Computed values

Crystal	Case	Functional	Remark	Result
non-crystalline HfO2 layer over a non-crystalline InGaZn4O7 underlayer	In atom (bonded to 5 O at 2.07 to 2.25 Å; 3.3 Å from the defect's centre; 0.6 Å into the amorphous InGaZn4O7 from the interface) at an O vacancy (charge 0; 2.0 Å into the amorphous InGaZn4O7 from the interface) in a stack	PBEsol ΔSCF on HSE06 geometries	atoms' shifts narrowly missed their lab check; one small model of the interface; includes a wider rearrangement of the stack; atoms move off their sites	In 3d chemical shift from the average binding energy in the bulk-like region of the amorphous InGaZn4O7 in the absence of the defect 0.31 eV; In 3d ΔBE (initial-state part, ref. mean BE inside a-InGaZn4O7 without the defect) 0.36 eV; final-state contribution to the In 3d core-level shift relative to the mean line inside defect-free amorphous InGaZn4O7 -0.05 eV
amorphous indium gallium oxide with an atomic In:Ga ratio of 1:5	In atom (neighbours O at 2.07, 2.10, 2.16, 2.17, 2.19 and 2.33 Å; nearest metal Ga at 3.11 Å), pristine, quenched model 4	r2SCAN ΔSCF	not checked against measurements; a learned potential made the glass	In 3d BE shift vs. mean In BE of the defect-free film -0.30 eV
amorphous indium gallium oxide with an atomic In:Ga ratio of 3:1	random atom, no defects	LAK ΔSCF on r2SCAN geometries	not checked against measurements; a learned potential made the glass	mean In 3d core-level binding-energy shift over 16 sites (relative to the In mean in the defect-free film) 0.02 eV; In 3d BE shift vs. the defect-free film's In mean (lowest of 16 sites) -0.33 eV; shift in In 3d core-electron binding energy (ΔCEBE) from the In average of the film without defects, maximum of 16 sites 0.36 eV; dispersion (1 s.d.) of indium 3d core-level shifts among 16 sites 0.23 eV; In 3d core-level shift (CLS) averaged over the 10 sites with 5 O as bonded neighbours and referenced to the mean In binding energy in the defect-free film 0.08 eV; In 3d core-level shift (CLS) averaged over the 6 sites with 6 O as bonded neighbours and referenced to the mean In binding energy in the defect-free film -0.08 eV
amorphous multicomponent oxide with In, Ga and Zn cations in a mole ratio of 3:2:1	In atom (neighbours O at 2.13, 2.13, 2.14, 2.16, 2.17 and 2.35 Å; nearest metal Ga at 2.98 Å; 2.5 Å from the defect) at interstitial H (charge +1; as a hydroxyl; nearest metals In at 2.5 Å, In at 2.5 Å, In at 2.6 Å, In at 3.1 Å and Ga at 3.3 Å)	LAK ΔSCF on r2SCAN geometries	not checked against measurements; a learned potential made the glass; without the cell's charged background, about 0.2 eV higher per unit of positive charge	In 3d BE shift vs. mean In BE of the defect-free film 0.02 eV
amorphous multicomponent oxide with In, Ga and Zn cations in a mole ratio of 5:1:3	In atom (neighbours O at 2.07, 2.09, 2.14 and 2.24 Å; H at 1.80 Å; nearest metal Zn at 2.92 Å; 1.8 Å from the defect) at interstitial H (charge -1; as H on metal; nearest metals In at 1.8 Å, In at 1.9 Å, Zn at 2.8 Å, Ga at 2.9 Å and Zn at 3.2 Å)	HSE06 ΔSCF on r2SCAN geometries	not checked against measurements; a learned potential made the glass; usually not the lowest form at this charge; without the cell's charged background, about 0.2 eV higher per unit of positive charge	In 3d BE shift vs. mean In BE of the defect-free film -0.09 eV
amorphous multicomponent oxide with In, Ga and Zn cations in a mole ratio of 1:2:1	In atom (with a share of the trapped electrons; neighbours O at 2.10, 2.12, 2.26 and 2.57 Å; nearest metal Ga at 2.72 Å; 1.48 Å from the defect) at an O vacancy with one H 3.3 Å away (charge -1; as H on metal; the missing O was bonded to 2 Ga and 1 Zn; the metals nearest to the vacant site are In at 1.5 Å, Ga at 1.8 Å, Zn at 2.1 Å, In at 3.2 Å and Ga at 3.3 Å)	HSE06 ΔSCF on r2SCAN geometries	not checked against measurements; a learned potential made the glass; metals trap two of the electrons, and in HSE06 such forms are almost never as stable as charge +1; without the cell's charged background, about 0.2 eV higher per unit of positive charge	In 3d BE shift vs. mean In BE of the defect-free film -0.61 eV
amorphous indium zinc oxide with an atomic In:Zn ratio of 5:1	In atom (neighbours O at 2.18, 2.20, 2.22, 2.26 and 2.32 Å; H at 1.78 Å; nearest metal In at 3.08 Å; 1.78 Å from the defect) at interstitial H (charge -1; as H on metal; nearest metals In at 1.8 Å, In at 2.3 Å, In at 2.5 Å, In at 3.1 Å and In at 3.1 Å)	HSE06 ΔSCF on r2SCAN geometries	not checked against measurements; a learned potential made the glass; usually not the lowest form at this charge; includes a lasting rearrangement of the glass; without the cell's charged background, about 0.2 eV higher per unit of positive charge	In 3d BE shift vs. mean In BE of the defect-free film 0.07 eV
non-crystalline In2O3	In atom (with a share of the trapped electrons; neighbours O at 2.18, 2.25, 2.25 and 2.26 Å; nearest metal In at 3.08 Å; 1.91 Å from the defect) at an O vacancy with one H 3.8 Å away (charge -1; as H on metal; the missing O was bonded to 3 In; the metals nearest to the vacant site are In at 1.8 Å, In at 1.9 Å, In at 2.2 Å, In at 3.5 Å and In at 3.5 Å)	r2SCAN ΔSCF	not checked against measurements; a learned potential made the glass; it may ionize in a larger cell; metals trap two of the electrons, and in HSE06 such forms are almost never as stable as charge +1; without the cell's charged background, about 0.2 eV higher per unit of positive charge	In 3d BE shift vs. mean In BE of the defect-free film -0.50 eV
amorphous InGaZnO4 quenched at 270 K/ps	In atom (with a share of the trapped electrons; neighbours O at 2.10, 2.14, 2.26, 2.29 and 2.61 Å; nearest metal Zn at 2.87 Å; 1.84 Å from the defect) at an O vacancy with one H 2.3 Å away (charge -1; as H on metal; the missing O was bonded to 2 In and 2 Zn; the metals nearest to the vacant site are Zn at 1.6 Å, In at 1.8 Å, Zn at 1.9 Å, In at 2.3 Å and Ga at 3.4 Å)	LAK ΔSCF on r2SCAN geometries	not checked against measurements; a learned potential made the glass; it may ionize in a larger cell; metals trap two of the electrons, and in HSE06 such forms are almost never as stable as charge +1; without the cell's charged background, about 0.2 eV higher per unit of positive charge	In 3d BE shift vs. mean In BE of the defect-free film -0.67 eV
amorphous multicomponent oxide with In, Ga and Zn cations in a mole ratio of 2:1:3	In atom (with a share of the trapped electrons; neighbours O at 2.05, 2.20, 2.39 and 2.41 Å; nearest metal In at 2.88 Å; 1.31 Å from the defect) at an O vacancy (charge 0; the missing O was bonded to 2 In and 2 Zn; nearest metals In at 1.3 Å, Zn at 2.1 Å, In at 2.4 Å, Zn at 3.1 Å and Zn at 3.1 Å)	HSE06 ΔSCF on r2SCAN geometries	not checked against measurements; a learned potential made the glass	In 3d BE shift vs. mean In BE of the defect-free film -0.33 eV
amorphous multicomponent oxide with In, Ga and Zn cations in a mole ratio of 2:1:1	In atom (neighbours O at 2.07, 2.09, 2.15, 2.17 and 2.24 Å; nearest metal Ga at 3.14 Å; 3.64 Å from the defect) at an O vacancy (charge +2; the missing O was bonded to 2 Ga and 1 Zn; nearest metals Ga at 1.8 Å, Zn at 1.9 Å, Ga at 2.7 Å, Ga at 2.7 Å and Ga at 3.4 Å)	HSE06 ΔSCF on r2SCAN geometries	not checked against measurements; a learned potential made the glass; without the cell's charged background, about 0.2 eV higher per unit of positive charge	In 3d BE shift vs. mean In BE of the defect-free film 0.16 eV
non-crystalline SiO2 layer over a non-crystalline InGaZnO4 underlayer	In atom (bonded to 5 O at 2.00 to 2.47 Å and 1 S at 2.60 Å; bonded to the added S; 0.3 Å into the amorphous SiO2 from the interface) at an O vacancy with added S (charge 0; 0.7 Å into the amorphous InGaZnO4 from the interface) in a stack	HSE06 ΔSCF	atoms' shifts narrowly missed their lab check; one small model of the interface; includes this model's interface dipole	In 3d chemical shift from the average binding energy in the bulk-like region of the amorphous InGaZnO4 in the absence of the defect 0.01 eV
amorphous multicomponent oxide with In, Ga and Zn cations in a mole ratio of 2:3:1	In atom (with a share of the trapped electrons; neighbours O at 2.07, 2.12 and 2.17 Å; nearest metal In at 2.77 Å; 1.47 Å from the defect) at an O vacancy with one H 2.6 Å away (charge -1; as H on metal; the missing O was bonded to 3 In; the metals nearest to the vacant site are In at 1.5 Å, In at 2.0 Å, In at 2.3 Å, Ga at 3.1 Å and Zn at 3.2 Å)	HSE06 ΔSCF on r2SCAN geometries	not checked against measurements; a learned potential made the glass; metals trap two of the electrons, and in HSE06 such forms are almost never as stable as charge +1; without the cell's charged background, about 0.2 eV higher per unit of positive charge	In 3d BE shift vs. mean In BE of the defect-free film -0.67 eV
amorphous In-Ga oxide (In:Ga = 1:2)	In atom (neighbours O at 2.07, 2.12, 2.14, 2.19 and 2.26 Å; nearest metal Ga at 2.95 Å; 2.86 Å from the defect) at interstitial H (charge +1; as a hydroxyl; nearest metals Ga at 2.5 Å, In at 2.9 Å, In at 2.9 Å, Ga at 3.0 Å and Ga at 3.2 Å)	HSE06 ΔSCF on r2SCAN geometries	not checked against measurements; a learned potential made the glass; the structure isn't a minimum in HSE06; without the cell's charged background, about 0.2 eV higher per unit of positive charge	In 3d BE shift vs. mean In BE of the defect-free film 0.17 eV
amorphous HfO2 on amorphous In2O3	In atom (bonded to 5 O at 2.11 to 2.34 Å; 2.8 Å from the defect's centre; 3.4 Å into the amorphous In2O3 from the interface) at an O vacancy with 2 N in place of 2 O beside it (charge +5; spin moment 1 μB; 0.7 Å into the amorphous In2O3 from the interface) in a stack	r2SCAN ΔSCF on HSE06 geometries	atoms' shifts narrowly missed their lab check; one small model of the interface; the mean of any spin-split line; includes a wider rearrangement of the stack; an unsure alignment; atoms move off their sites; the defect has rebonded away from its first site	ΔBE (In 3d, same atom, with defect minus without) 0.85 eV
amorphous indium zinc oxide with an atomic In:Zn ratio of 2:1	In atom (neighbours O at 2.09, 2.10, 2.11, 2.17 and 2.48 Å; H at 1.87 Å; nearest metal Zn at 3.21 Å; 1.87 Å from the defect) at an O vacancy holding two H (charge 0; as two H on metals; the missing O was bonded to 3 In and 1 Zn; nearest metals In at 2.0 Å, In at 2.1 Å, In at 2.4 Å, Zn at 2.7 Å and In at 3.3 Å)	HSE06 ΔSCF on r2SCAN geometries	not checked against measurements; a learned potential made the glass	In 3d BE shift vs. mean In BE of the defect-free film -0.57 eV
amorphous multicomponent oxide with In, Ga and Zn cations in a mole ratio of 2:1:2	metal with a share of the trapped electrons at an O vacancy (charge 0)	LAK ΔSCF on r2SCAN geometries	not checked against measurements; a learned potential made the glass; some sites may ionize in a larger cell	In 3d core-level shift (CLS) averaged over the 5 sites with 5 O as bonded neighbours and referenced to the mean In binding energy in the defect-free film -0.37 eV
amorphous In-Ga-Zn oxide (In:Ga:Zn = 1:3:2)	In atom (neighbours O at 2.07, 2.14, 2.14 and 2.21 Å; H at 1.84 Å; nearest metal Ga at 2.98 Å; 1.84 Å from the defect) at interstitial H (charge -1; as H on metal; nearest metals In at 1.8 Å, In at 2.3 Å, Ga at 2.4 Å, Ga at 2.7 Å and Ga at 3.1 Å)	HSE06 ΔSCF on r2SCAN geometries	not checked against measurements; a learned potential made the glass; usually not the lowest form at this charge; includes a lasting rearrangement of the glass; without the cell's charged background, about 0.2 eV higher per unit of positive charge	In 3d BE shift vs. mean In BE of the defect-free film -0.18 eV
beta-gallium sesquioxide	aluminum substitutional on gallium complexed with an indium substitutional on gallium, charge 0, on the Ga site with 6 O at 1.94 to 2.07 Å, atom: In with 6 O at 2.07 to 2.21 Å, part of the defect	r2SCAN ΔSCF	such values missed their lab check, which had only other elements	ΔEB(In 3d) relative to In_Ga (q = 0) 0.03 eV; initial-state contribution to the In 3d core-level shift relative to substitutional In on the Ga site in charge state 0 0.02 eV; final-state component of the In 3d CLS (vs. In_Ga with q = 0) 0.01 eV
amorphous multicomponent oxide with In, Ga and Zn cations in a mole ratio of 1:4:1	In atom (neighbours O at 2.03, 2.12, 2.12, 2.25 and 2.31 Å; nearest metal Ga at 2.99 Å; 2.46 Å from the defect) at an O vacancy (charge +2; the missing O was bonded to 3 In and 1 Ga; nearest metals In at 2.4 Å, In at 2.5 Å, In at 2.5 Å, Ga at 2.5 Å and Ga at 3.2 Å)	r2SCAN ΔSCF	not checked against measurements; a learned potential made the glass; includes a lasting rearrangement of the glass; without the cell's charged background, about 0.2 eV higher per unit of positive charge	In 3d BE shift vs. mean In BE of the defect-free film 0.18 eV
amorphous multicomponent oxide with In, Ga and Zn cations in a mole ratio of 10:1:1	In atom (with a share of the trapped electrons; neighbours O at 2.15, 2.17 and 2.22 Å; nearest metal In at 2.98 Å; 1.74 Å from the defect) at an O vacancy holding one H (charge -1; as H on metal; the missing O was bonded to 4 In; nearest metals In at 1.7 Å, In at 1.9 Å, In at 2.6 Å, In at 2.6 Å and In at 4.0 Å)	r2SCAN ΔSCF	not checked against measurements; a learned potential made the glass; it may ionize in a larger cell; metals trap two of the electrons, and in HSE06 such forms are almost never as stable as charge +1; without the cell's charged background, about 0.2 eV higher per unit of positive charge	In 3d BE shift vs. mean In BE of the defect-free film -0.10 eV
amorphous multicomponent oxide with In, Ga and Zn cations in a mole ratio of 3:1:1	In atom (with a share of the trapped electrons; neighbours O at 2.03, 2.10, 2.26 and 2.52 Å; nearest metal In at 2.85 Å; 1.89 Å from the defect) at an O vacancy (charge 0; the missing O was bonded to 4 In; nearest metals In at 1.8 Å, In at 1.9 Å, In at 2.3 Å, In at 2.8 Å and Zn at 3.8 Å)	LAK ΔSCF on r2SCAN geometries	not checked against measurements; a learned potential made the glass; the structure isn't a minimum in HSE06; includes a lasting rearrangement of the glass	In 3d BE shift vs. mean In BE of the defect-free film -0.22 eV
amorphous indium gallium oxide with an atomic In:Ga ratio of 2:1	In atom (with a share of the trapped electrons; neighbours O at 2.12, 2.25, 2.27 and 2.29 Å; nearest metal Ga at 2.75 Å; 1.97 Å from the defect) at an O vacancy holding one H (charge -1; as H on metal; the missing O was bonded to 2 In and 1 Ga; nearest metals Ga at 1.5 Å, In at 2.0 Å, In at 2.6 Å, In at 3.2 Å and Ga at 3.2 Å)	r2SCAN ΔSCF	not checked against measurements; a learned potential made the glass; it may ionize in a larger cell; metals trap two of the electrons, and in HSE06 such forms are almost never as stable as charge +1; without the cell's charged background, about 0.2 eV higher per unit of positive charge	In 3d BE shift vs. mean In BE of the defect-free film -0.44 eV
amorphous indium zinc oxide with an atomic In:Zn ratio of 1:3	In atom (with a share of the trapped electrons; neighbours O at 2.15, 2.18, 2.33 and 2.50 Å; H at 2.40 Å; nearest metal Zn at 2.94 Å; 1.75 Å from the defect) at an O vacancy holding one H (charge -1; as H on metal; the missing O was bonded to 1 In and 3 Zn; nearest metals In at 1.7 Å, Zn at 1.9 Å, Zn at 2.0 Å, Zn at 2.2 Å and Zn at 3.1 Å)	LAK ΔSCF on r2SCAN geometries	not checked against measurements; a learned potential made the glass; it may ionize in a larger cell; metals trap two of the electrons, and in HSE06 such forms are almost never as stable as charge +1; without the cell's charged background, about 0.2 eV higher per unit of positive charge	In 3d BE shift vs. mean In BE of the defect-free film -0.52 eV